Simulation summary

| Compound | Symmetry | Functional | Tuned short-range Hartree–Fock exchange fraction [%] | Quadratic spread of the Wannier function used to tune the functional [Å²] |
|---|---|---|---|---|
| Ba2Ta2O7 | Cmcm | an optimally tuned hybrid (PBE-based) | 24.9 | 1.43 |
| Lu4Zr3O12 | P-1 | an optimally tuned hybrid (PBE-based) | 25.3 | 1.13 |
| LiBeAs | P4/nmm | an optimally tuned hybrid (PBE-based) | 26.8 | 3.17 |
| BiScSe3 | Pnma | an optimally tuned hybrid (PBE-based) | 31.2 | 2.58 |
| SrSnTeO6 | P312 | an optimally tuned hybrid (PBE-based) | 27.4 | 3.01 |
| Zn3Mo2O9 | P21/m | an optimally tuned hybrid (PBE-based) | 23.9 | 1.03 |
| hexagonal La2O2S | P-3m1 | an optimally tuned hybrid (PBE-based) | 31.4 | 2.39 |
| CuAu-ordered CuInS2 | P-4m2 | an optimally tuned hybrid (PBE-based) | 24.1 | 3.83 |
| Ca2PbO4 | Pbam | an optimally tuned hybrid (PBE-based) | 20.4 | 1.11 |
| chalcopyrite AgGaSe2 | - | an optimally tuned hybrid (PBE-based) | 30.8 | 2.45 |
| La3Cu3Sb4 | I-43d | an optimally tuned hybrid (PBE-based) | 15.6 | 5.18 |
| sulvanite-type Cu3TaTe4 | - | an optimally tuned hybrid (PBE-based) | 24.9 | 3.47 |
| Mg2Ga2Te2Se3 | P-3m1 | an optimally tuned hybrid (PBE-based) | 35.5 | 3.24 |
| Ruddlesden-Popper Sr2TiO4 | - | an optimally tuned hybrid (PBE-based) | 23.2 | 1.34 |
| CuHgSI | Pna21 | an optimally tuned hybrid (PBE-based) | 26.4 | 0.75 |
| BiGaO3 | Pcca | an optimally tuned hybrid (PBE-based) | 22.8 | 1.00 |
| Ti2SnO6 | P-31m | an optimally tuned hybrid (PBE-based) | 21.1 | 1.06 |
| K2NaAlAs2 | Ibam | an optimally tuned hybrid (PBE-based) | 31.5 | 3.35 |
| Sr7HfN6 | Pbcn | an optimally tuned hybrid (PBE-based) | 14.3 | 2.55 |
| SrAg2SnS4 | I222 | an optimally tuned hybrid (PBE-based) | 27.7 | 2.17 |
| Ag2HgSnTe3S | Cm | an optimally tuned hybrid (PBE-based) | 28.7 | 3.57 |
| chalcopyrite BeSnAs2 | I-42d | an optimally tuned hybrid (PBE-based) | 24.1 | 8.23 |
| NaLuO2 | R-3m | an optimally tuned hybrid (PBE-based) | 29.0 | 1.14 |
| c-ZrO2 | - | an optimally tuned hybrid (PBE-based) | 24.1 | 1.23 |